Simulation summary

Q: What does optB88-vdW//rev-vdW-DF2 give for the reaction of adsorbed hfac with adsorbed CH3OH to give adsorbed Hhfac and adsorbed CH3O on Ir(100) (Hhfac: hexafluoroacetylacetone (enol), hfac: hexafluoroacetylacetonate) (remark: the same calculation in rev-vdW-DF2 missed its lab check)?
A: The activation energy Ea (reference: reactants adsorbed separately) is 0.38 eV.

Q: What does rev-vdW-DF2 give for the reaction Ru(Me-amd)2(CO)2* + O* → Ru(CH3NC(CH3)NCH2)(Me-amd)(CO)2* + OH* on Ru(0001) (Me-amd: N,N'-dimethylacetamidinate) (remark: this method missed its lab check; the barrier may be far too high, as the path may not begin at the reactant's lowest pose)?
A: The activation energy Ea (reference: reactants adsorbed separately) is 1.32 eV.